crystal; system; method; remark; transition level above valence band of amorphous In2O3 (+1/0) [eV]
O vacancy with 2 Al substituting for 2 neighboring Hf near the a-HfO₂/a-In₂O₃ interface; 0.0 Å into the amorphous HfO2 from interface 1; HISS; "one site in one model; a metastable level in HSE06; the defect moves or rebonds away from this site; a nearby site is lower; a lower state of another sort isn't counted; the same calculation in HSE06 missed its lab check"; 1.69